Calculated properties

Task: estimate the DFT-r2SCAN result for an O atom (neighbours Zn at 1.84 Å (which has 3 O), Zn at 2.01 Å (4 O), Zn at 2.08 Å (4 O), Zn at 2.35 Å (5 O); 3.54 Å from the defect) at an O vacancy (charge +2; the missing O was bonded to 1 In and 3 Zn; nearest metals In at 2.1 Å, Zn at 2.3 Å, Zn at 2.7 Å, Zn at 3.1 Å and Zn at 3.2 Å) in a-InZnO (In:Zn = 1:3) (remark: such values missed their lab check; a learned potential made the glass).
Answer: quadrupole coupling C_Q of ¹⁷O 3.38 MHz and field-gradient asymmetry η 0.32

Task: estimate the ωB97X-D3(BJ) result for gaseous IrI(CO)3⁻ (doublet, anion of: tricarbonyliodoiridium).
Answer: highest Hirshfeld spin population on one carbonyl ligand 0.20

Task: estimate the TASK on r2SCAN geometries result for the F-43m phase of GaAs with Se-for-As substitution at 6.25% of the As positions (doping level 1.4×10²¹ cm⁻³) (neutral dopants arranged periodically, fixed undoped r2SCAN cell, without spin-orbit interaction) (remark: not checked against measurements).
Answer: band velocity relative to the undoped band's (corrected for the array's band folding, at the Fermi surface) 0.97, spectral weight kept by the unfolded band (at the Fermi surface) 91 %, share of the band on Se (at the Fermi surface) 5.2 % and share of the band on the replaced atom before doping (at the Fermi surface) 2.4 %

Q: What does ωB97M-V//PBE0-D3(BJ) give for the gas-phase reaction Ge(hfac)2 → Ge(hfac) + hfac (hfac: hexafluoroacetylacetonato) (remark: not checked against measurements)?
A: The bond dissociation enthalpy at 298 K is 320.0 kJ/mol, the Gibbs energy of reaction at 298 K and 1 bar is 259 kJ/mol, the Gibbs energy of reaction at 500 K and 1 bar is 214 kJ/mol and the Gibbs energy of reaction at 700 K and 1 bar is 169 kJ/mol.

Q: What does RPBE//rev-vdW-DF2 give for the fragmentation of adsorbed COOH into CO and OH adspecies on Si-terminated NbSi2(10-12) (remark: the surface itself rearranges)?
A: The activation barrier from the adsorbed reactant is 0.95 eV.

Task: estimate the rev-vdW-DF2 result for adsorbed SiBrI2 on Si-terminated tetragonal MoSi2(112) (remark: this method missed its lab check).
Answer: formation energy (against HBr(g), SiH4(g), HI(g) and H2(g)) -3.58 eV

Task: estimate the a collision-limit estimate on ωB97M-V//PBE0-D3(BJ) with Lindemann falloff result for the gas-phase reaction Mo(PF3)6 → Mo(PF3)5 + PF3 (remark: not checked against measurements).
Answer: log10 of an upper bound on the rate constant in s⁻¹ (300 °C, in 100 Pa of N2) 4.4

Task: estimate the DFT-r2SCAN result for Mg at the coincidence interface of Cu(111) with Ti(0001) (one solute atom per 0.66 nm², matched at 4:3 surface cells, rotated by 30°, Ti strained by -0.6% and -0.6%) (remark: not checked against measurements; an idealized interface, with no sites tried inside the Ti; the conductor would break within itself first).
Answer: free-surface segregation energy from a substitutional site in bulk Cu (negative if bound) (solute on the Cu fracture surface) -0.60 eV

Q: What does ωB97M-V//r2SCAN+rVV10 give for aniline adsorbed on Si0.5Ge0.5(100), with OH on each dimer's Si and H on its Ge, on alternate sides of the row (coverage 0.82 per nm², intact) (remark: not checked against measurements; one random arrangement of the alloy)?
A: The adsorption energy (negative if bound) is -0.79 eV.

Task: estimate the r2SCAN on HSE06 geometries result for a N_{O}-Ge_{In} pair in bixbyite indium(III) oxide [Ia-3] (charge +3, spin 1/2, on the In site with 6 O at a mean 2.19 Å, about C1 symmetry, nucleus: O with 1 N at 1.35 Å and 2 In at 2.30 to 2.33 Å, 1.35 Å from the atom with the most spin).
Answer: quadrupole coupling eQVzz/h of ¹⁷O -11.4 MHz and net spin on the atom (in its Voronoi cell) 0.221 electrons

Q: What does rev-vdW-DF2 give for Ni(tmeda)Cl2* + Al(C2H5)3* → Ni(tmeda)Cl* + Al(C2H5)3Cl* on the Al/Ni-terminated NiAl(110) surface (tmeda: tetramethylethylenediamine) (remark: this method puts whole depositions too far uphill)?
A: The reaction energy (each species adsorbed separately) is -0.80 eV.

Q: What does r2SCAN ΔSCF give for an O atom (of a hydroxyl; neighbours Ga at 2.01 Å (which has 5 O), Ga at 2.11 Å (6 O), In at 2.25 Å (5 O); H at 0.991 Å; 0.99 Å from the defect) at an O vacancy holding two H (charge +2; as one H on metal and a hydroxyl; the missing O was bonded to 3 Ga; nearest metals Ga at 1.8 Å, Ga at 2.4 Å, Ga at 2.8 Å, Ga at 2.9 Å and Ga at 3.1 Å) in amorphous 1:4:1 indium-gallium-zinc oxide (remark: a learned potential made the glass; without the cell's charged background, about 0.2 eV higher per unit of positive charge)?
A: The core-level O 1s binding-energy shift (relative to its element's mean in the defect-free film) is 1.36 eV.